First-principles data

[r²SCAN] Sc2Ta4Sn3C3 (scandium tantalum tin carbide) (space group C2/c, monoclinic): nearest neighbours (Ta–C) = 2.17 Å, nearest neighbours (Sc–C) = 2.30 Å, nearest neighbours (Sc–Sn) = 2.97 Å
[r²SCAN+U] V4O3F9 (space group P1, triclinic): electron mass (along b) = 2.3 m_e